DFT results

* Ba5BeB2N6 (I4/mmm), (100) surface: r²SCAN+rVV10 E<sub>vac</sub> − E<sub>VBM</sub> 1.4 eV
* NaCmGe<sub>38</sub>Se<sub>8</sub>S<sub>32</sub> (P-1): r2SCAN (remark: the magnetic order is undecided) largest local moment 6.66 μB, μ_0M_s 0.05 T, energy by which FM order is favored over the best competing order 0.0 meV per magnetic atom
* Cd<sub>14</sub>Te<sub>16</sub>Ti (P-42<sub>1</sub>m): r²SCAN+rVV10 E<sub>form</sub> -0.5 eV/atom
* Hf<sub>2</sub>NaO<sub>7</sub>Ru (Cmcm): r2SCAN bulk elastic modulus 159 GPa
* O<sub>3</sub>TiV (R-3): r2SCAN rigidity modulus 90 GPa, E-modulus 236 GPa
* MnN<sub>32</sub>NbSr<sub>24</sub>W<sub>6</sub> (P1), gap: own, wavelength: 589, thickness: 500: r2SCAN computed optical absorption edge minus bandgap 0.52 eV, computed Kane parameter E<sub>p</sub> for the transition across the lowest direct bandgap 0.00 eV, index of refraction at 589 nm 2.48, birefringence (λ = 589 nm) 0.102
* CaAc2ZrTe6 (P21/c), (010) surface: r²SCAN+rVV10 E<sub>surf</sub> 0.6 J m-2
* HfTa2Co2CuInSn2 (P3m1), (11-20) surface, no spin: r2SCAN E<sub>surf</sub> 2.2 J m-2
* Ca3HgO2(O2)2 (C2): r2SCAN density ρ 4.70 g/cm^3, energy relative to competing phases 16 meV per atom, atomization energy per atom 4.42 eV/atom
* In<sub>2</sub>Li<sub>2</sub>Mg<sub>5</sub>O<sub>9</sub> (Cm), Li-site vacancy: r²SCAN+rVV10, against HSE06's band edges acceptor level above the VBM 1.52 eV, ionization energy of the deepest defect level, measured from the nearer band edge 1.52 eV
* Ba<sub>2</sub>IrO<sub>5</sub> (Pnma): r2SCAN V/N 15 Å³/atom
* InWO3 (Fd-3m): r2SCAN E<sub>form</sub> -1.8 eV/atom